Calculated properties

Within PBEsol, tetragonal CaThV$_{2}$O$_{8}$ (space group I-4, no. 82) is found to have a net spin moment of 0.00 μ_B/atom.